Simulation summary

C3Sb (P-3m1, #164); r²SCAN+rVV10; K0 74 GPa
VCr2C2 (Cmcm, #63); DFT-PBE; K0 290 GPa
Mn2CuBe3 (P63/mmc, #194); DFT-r2SCAN; K0 116 GPa
ZrPd2Si2 (I4/mmm, #139), NM calculation; DFT-PBE; K0 161 GPa